formula  space group  system  theory  hydrogen interstitial migration energy for three-dimensional diffusion [eV]
LaScMg₂  Fm3̄m, #225  ion: H, by: interstitial, directions: 3  r2SCAN (on a learned potential's structures, which DFT didn't relax again where its forces were small, with any size correction from that potential's own relaxations)  0.26
La₆Mg₂₂Al  Fm3̄m, #225  -  r2SCAN (on a learned potential's structures, which DFT didn't relax again where its forces were small, with any size correction from that potential's own relaxations)  0.88